Computed values

Q: What does MS0 give for the (001) surface of Sc2TiMnSi2 in P-4m2 (14.1 Å film) (remark: doubtful)?
A: The electron work function is 2.8 eV.

Task: estimate the r2SCAN result for the (110) surface plane of cubic intermetallic WCr₃ in Fm3̄m (t_film = 6.2 Å) (remark: doubtful).
Answer: electron work function 4.9 eV

Task: estimate the r²SCAN+SOC result for the (010) surface of TaMo in C2/m (9.0 Å film).
Answer: electron work function 4.6 eV

Task: estimate the LDA result for the (110) surface plane of cubic NiAlP (nickel aluminum phosphide) in F4̄3m (t_film = 7.7 Å).
Answer: electron work function 4.6 eV